* N at the Σ5 symmetric tilt grain boundary with [001] tilt axis and (210) GB plane in bcc Mo, most favorable interstitial site, 1 solute per 0.89 nm² of boundary: r²SCAN (remark: this method missed its lab check) energy of the segregated solute minus that of the solute on an interstitial site in bulk Mo -2.26 eV